cubic Dy₃Au₃Sb₄ [I-43d] (T = 300 K) was studied in r²SCAN, where its cutoff frequency for 50% of the phonon heat transport in 100 nm grains equals 32 cm-1 and its cutoff frequency for 90% of the phonon heat transport in 100 nm grains equals 88 cm-1.